Computed values

[GGA-PBE] trigonal NiPd₅Te₆ [P3̄m1], uniaxially strained by -1.5% along [0001]: average DOS within approximately ±0.4 eV of the Fermi level = 0.583 states/eV per atom, ΔE vs. the undeformed cell = 1.528 meV atom⁻¹, uniaxial stress (+ tensile, − compressive) = -1.544 GPa
[PBE+D3(BJ)] trigonal Hf₂Se₈SnV [P3̄m1], shear strain of +3% between the [112̄0] and [11̄00] directions: average DOS within approximately ±0.4 eV of the Fermi level = 0.310 states/eV per atom, spin polarization P close to the Fermi level = 56.97 %, maximum spin magnetic moment on a single atom = 1.354 μB, ΔE vs. the undeformed cell = 2.461 meV atom⁻¹, shear stress = 1.181 GPa